Simulation summary

WOF2(OH)2⁻ (aq) (distorted trigonal bipyramidal, doublet) was studied in B3LYP-D4/C-PCM with no outer waters, where its bond distance R(W–F) equals 1.972 angstrom, its W–O(oxido) bond length equals 1.727 angstrom and its length of the W–O(H) bond equals 1.965 angstrom.